{"compound": "Pr3Sm2Ge3", "space_group": "P63/mcm", "method": "r2SCAN", "remark": "4f moments left out; the magnetic order is undecided", "net moment [μB/atom]": 0.1}
{"compound": "CsScReIr₄Ge₂", "space_group": "#123", "method": "r2SCAN", "net moment [μB/atom]": 0.0}
{"compound": "HfTi₄N₆", "space_group": "#63", "method": "r2SCAN", "net moment [μB/atom]": 0.0}
{"compound": "Ni₆AsSe₂", "space_group": "#189", "method": "PBEsol", "net moment [μB/atom]": 0.0}
{"compound": "Mg16Al13", "space_group": "I-43m", "method": "r2SCAN", "net moment [μB/atom]": 0.0}
{"compound": "Ni₂SiO₄", "space_group": "#227", "method": "B3LYP", "net moment [μB/atom]": 0.0}
{"compound": "Hg₃Bi₂Sb₂", "space_group": "#160", "method": "r2SCAN+D4", "net moment [μB/atom]": 0.0}
{"compound": "Pd2Si", "space_group": "P-62m", "method": "r2SCAN", "net moment [μB/atom]": 0.0}
{"compound": "ZnBeSe₂", "space_group": "#33", "method": "r2SCAN+rVV10", "net moment [μB/atom]": 0.0}
{"compound": "CrTi₃N₄", "space_group": "#221", "method": "r2SCAN", "net moment [μB/atom]": 0.3}
{"compound": "Cd3In2Sn3O12", "space_group": "P21/m", "method": "r2SCAN", "net moment [μB/atom]": 0.0}
{"compound": "CsZnScSe₃", "space_group": "#63", "method": "HSE06", "net moment [μB/atom]": 0.0}
{"compound": "Mn₅Ge₃", "space_group": "#193", "method": "r2SCAN", "net moment [μB/atom]": 1.9, "expt.": "saturation moment per atom 1.56 μB (hexagonal Mn5Si3 (D8_8) type, earlier measurement)"}
{"compound": "Ba₃₅GdGe₁₅AsO₄", "space_group": "#6", "method": "r2SCAN", "remark": "the magnetic order is undecided", "net moment [μB/atom]": 0.2}
{"compound": "Ca₂NF", "space_group": "#141", "method": "r2SCAN", "net moment [μB/atom]": 0.0}
{"compound": "Cs₂HfSb₂", "space_group": "#72", "method": "r2SCAN+rVV10", "net moment [μB/atom]": 0.0}
{"compound": "CaAu₂Te₂", "space_group": "#141", "method": "r2SCAN+rVV10", "net moment [μB/atom]": 0.0}
{"compound": "Y₃BiO₆", "space_group": "#148", "method": "r2SCAN+rVV10", "net moment [μB/atom]": 0.0}
{"compound": "AgHg₂GaSe₄", "space_group": "#82", "method": "HSE06", "net moment [μB/atom]": 0.0}
{"compound": "MgNiScTaO₆", "space_group": "#146", "method": "r2SCAN+U", "net moment [μB/atom]": 0.0}
{"compound": "W3S11", "space_group": "P21/m", "method": "r2SCAN+rVV10", "net moment [μB/atom]": 0.0}
{"compound": "Ba3TaF11", "space_group": "Cmcm", "method": "r2SCAN+rVV10", "net moment [μB/atom]": 0.0}
{"compound": "Mg₅Be₁₁Ga₂Te₁₈", "space_group": "#1", "method": "HSEsol", "net moment [μB/atom]": 0.0}
{"compound": "Hf8Tl2C7", "space_group": "R-3m", "method": "r2SCAN+rVV10", "net moment [μB/atom]": 0.0}
{"compound": "Ba₃Ge₂N₂", "space_group": "#11", "method": "r2SCAN+rVV10", "net moment [μB/atom]": 0.0}
{"compound": "NaSi", "space_group": "#15", "method": "r2SCAN+rVV10", "net moment [μB/atom]": 0.0}
{"compound": "Sr₂TaO₃N", "space_group": "#44", "method": "r2SCAN", "net moment [μB/atom]": 0.0}
{"compound": "GaAlAs₂", "space_group": "#26", "method": "r2SCAN", "net moment [μB/atom]": 0.0}
{"compound": "Mg₃(AsO₄)₂", "space_group": "#14", "method": "HSE06", "net moment [μB/atom]": 0.0}
{"compound": "Ca₃V₂H₄Si₂O₈", "space_group": "#142", "method": "r2SCAN", "remark": "the magnetic order is undecided", "net moment [μB/atom]": 0.0}
{"compound": "ReOsPt₂Ag₂", "space_group": "#10", "method": "r2SCAN", "net moment [μB/atom]": 0.0}
{"compound": "LuY₂AlO₆", "space_group": "#14", "method": "r2SCAN", "net moment [μB/atom]": 0.0}